Calculated properties

r2SCAN run on CaMgZn₂O₄ in Pmn2₁ finished: highest piezoelectric coupling k² for thickness-longitudinal vibration = 16.6 %, maximum longitudinal piezoelectric coefficient d33 = 24.5 pC/N, maximum longitudinal piezoelectric stress coefficient = 1.49 C/m², highest e31,f of a substrate-clamped film = 1.63 C/m², highest longitudinal piezoelectric g constant = 195.8 mV m/N, highest thin-film figure of merit for energy harvesting (e31,f²/ε) = 29.9 GPa
r2SCAN run on AgAl₃Sb₂Te₂ in P4̄m2 finished: electronic contribution to the dielectric constant from r2SCAN = 8.79